Simulation summary

## monoclinic Y4SnTe2Se (P2/m, monoclinic)
r²SCAN+rVV10 results
ε2^inter(3 eV): 6.5
ε2^inter(5 eV): 8.4

## MnCo4In (F-43m)
DFT-r2SCAN results
ε2^inter(3 eV): 12
ε2^inter(5 eV): 6.5

## orthorhombic Sc3MgC4 (Immm, orthorhombic)
DFT-r2SCAN results
ε2^inter(0.5 eV): 36
ε2^inter(0.75 eV): 30
ε2^inter(1 eV): 20
ε2^inter(1.25 eV): 14
ε2^inter(1.5 eV): 14
ε2^inter(2 eV): 11

## tetragonal Mg2AgGa5 (I4/mmm, tetragonal)
DFT-r2SCAN results
ε2^inter(3 eV): 7.4
ε2^inter(5 eV): 1.9

## orthorhombic BiSb (Pmma, orthorhombic)
r²SCAN+rVV10 results
ε2^inter(0.5 eV): 120
ε2^inter(0.75 eV): 84
ε2^inter(1 eV): 68
ε2^inter(1.25 eV): 50
ε2^inter(1.5 eV): 46
ε2^inter(2 eV): 43

## tetragonal Mg3TiPd12 (P4/mmm, tetragonal)
DFT-r2SCAN results
ε2^inter(0.5 eV): 108
ε2^inter(0.75 eV): 51
ε2^inter(1 eV): 25
ε2^inter(1.25 eV): 25
ε2^inter(1.5 eV): 29
ε2^inter(2 eV): 24

## tetragonal Ho2Ti3Si4 (P4_12_12, tetragonal)
DFT-r2SCAN results
ε2^inter(0.5 eV): 68
ε2^inter(0.75 eV): 42
ε2^inter(1 eV): 25
ε2^inter(1.25 eV): 18
ε2^inter(1.5 eV): 19
ε2^inter(2 eV): 17

## hexagonal CaAgGa (P-6m2, hexagonal)
DFT-r2SCAN results
ε2^inter(3 eV): 4.9
ε2^inter(5 eV): 5.6

## orthorhombic Sc3Pt2Si3 (Cmcm, orthorhombic)
DFT-r2SCAN results
ε2^inter(0.5 eV): 57
ε2^inter(0.75 eV): 41
ε2^inter(1 eV): 27
ε2^inter(1.25 eV): 22
ε2^inter(1.5 eV): 21
ε2^inter(2 eV): 16

## Zr2RhSi (Amm2)
DFT-r2SCAN results
ε2^inter(0.5 eV): 37
ε2^inter(0.75 eV): 37
ε2^inter(1 eV): 39
ε2^inter(1.25 eV): 38
ε2^inter(1.5 eV): 33
ε2^inter(2 eV): 24

## tetragonal TiNiP2 (P4/nmm, tetragonal)
DFT-r2SCAN results
ε2^inter(0.5 eV): 62
ε2^inter(0.75 eV): 42
ε2^inter(1 eV): 39
ε2^inter(1.25 eV): 40
ε2^inter(1.5 eV): 37
ε2^inter(2 eV): 28

## Pt2Sb (Aea2)
DFT-r2SCAN results
ε2^inter(3 eV): 15
ε2^inter(5 eV): 8.5

## tetragonal GaBi (P4/nmm, tetragonal)
r²SCAN+rVV10 results
ε2^inter(3 eV): 14
ε2^inter(5 eV): 5.6

## trigonal HfCrAs2 (P-3m1, trigonal)
DFT-r2SCAN results
ε2^inter(3 eV): 12
ε2^inter(5 eV): 9.4

## tetragonal TiTaPt2 (P4/mmm, tetragonal)
DFT-r2SCAN results
ε2^inter(0.5 eV): 16
ε2^inter(0.75 eV): 16
ε2^inter(1 eV): 24
ε2^inter(1.25 eV): 32
ε2^inter(1.5 eV): 36
ε2^inter(2 eV): 27

## tetragonal Ba2Mg4InSi3 (P-4m2, tetragonal)
DFT-r2SCAN results
ε2^inter(0.5 eV): 12
ε2^inter(0.75 eV): 9.0
ε2^inter(1 eV): 11
ε2^inter(1.25 eV): 12
ε2^inter(1.5 eV): 10
ε2^inter(2 eV): 12

## ScMgTl2 (P4/mmm)
DFT-r2SCAN results
ε2^inter(0.5 eV): 33
ε2^inter(0.75 eV): 37
ε2^inter(1 eV): 56
ε2^inter(1.25 eV): 55
ε2^inter(1.5 eV): 38
ε2^inter(2 eV): 22

## tetragonal Sc2NiAl4Si2 (I4/mmm, tetragonal)
DFT-r2SCAN results
ε2^inter(3 eV): 18
ε2^inter(5 eV): 11

## orthorhombic SrCa6Mg6 (Immm, orthorhombic)
DFT-r2SCAN results
ε2^inter(3 eV): 3.5
ε2^inter(5 eV): 3.0

## tetragonal Zr5HgIn4 (P4/mmm, tetragonal)
DFT-r2SCAN results
ε2^inter(0.5 eV): 46
ε2^inter(0.75 eV): 32
ε2^inter(1 eV): 25
ε2^inter(1.25 eV): 19
ε2^inter(1.5 eV): 16
ε2^inter(2 eV): 16

## monoclinic Sr2Y3Te6 (C2/m, monoclinic)
r²SCAN+rVV10 results
ε2^inter(3 eV): 8.1
ε2^inter(5 eV): 9.2

## hexagonal ordered Hf0.5Zr0.5Pd2Al (P-6m2, hexagonal)
DFT-r2SCAN results
ε2^inter(0.5 eV): 28
ε2^inter(0.75 eV): 29
ε2^inter(1 eV): 23
ε2^inter(1.25 eV): 15
ε2^inter(1.5 eV): 11
ε2^inter(2 eV): 8.5

## YbPb3 (Pm-3m)
DFT-r2SCAN results
ε2^inter(0.5 eV): 138
ε2^inter(0.75 eV): 118
ε2^inter(1 eV): 84
ε2^inter(1.25 eV): 76
ε2^inter(1.5 eV): 44
ε2^inter(2 eV): 17

## monoclinic La2AgIn2 (C2/m, monoclinic)
DFT-r2SCAN results
ε2^inter(3 eV): 8.2
ε2^inter(5 eV): 7.3

## orthorhombic Sc2Ag (Pnma, orthorhombic)
DFT-r2SCAN results
ε2^inter(0.5 eV): 51
ε2^inter(0.75 eV): 39
ε2^inter(1 eV): 35
ε2^inter(1.25 eV): 26
ε2^inter(1.5 eV): 24
ε2^inter(2 eV): 13

## orthorhombic Sr3Pt2P3 (Cmcm, orthorhombic)
DFT-r2SCAN results
ε2^inter(0.5 eV): 5.2
ε2^inter(0.75 eV): 11
ε2^inter(1 eV): 11
ε2^inter(1.25 eV): 11
ε2^inter(1.5 eV): 12
ε2^inter(2 eV): 8.1

## hexagonal ThPtIn (P-62m, hexagonal)
DFT-r2SCAN results
ε2^inter(0.5 eV): 19
ε2^inter(0.75 eV): 28
ε2^inter(1 eV): 29
ε2^inter(1.25 eV): 34
ε2^inter(1.5 eV): 32
ε2^inter(2 eV): 26

## tetragonal LaTa2Ir2 (I4/mmm, tetragonal)
DFT-r2SCAN results
ε2^inter(3 eV): 11
ε2^inter(5 eV): 12

## TiIrPtZn (I-4m2)
DFT-r2SCAN results
ε2^inter(3 eV): 22
ε2^inter(5 eV): 9.6

## tetragonal Ni9AlAs2 (P4/mmm, tetragonal)
DFT-r2SCAN results
ε2^inter(3 eV): 9.2
ε2^inter(5 eV): 9.6

## cubic CdO (Pm-3m, cubic)
DFT-r2SCAN results
ε2^inter(0.5 eV): 0.21
ε2^inter(0.75 eV): 0.03
ε2^inter(1 eV): 0.21
ε2^inter(1.25 eV): 2.6
ε2^inter(1.5 eV): 3.0
ε2^inter(2 eV): 3.3

## rhombohedral MgAg8Ga6 (R-3, rhombohedral)
DFT-r2SCAN results
ε2^inter(3 eV): 7.4
ε2^inter(5 eV): 3.4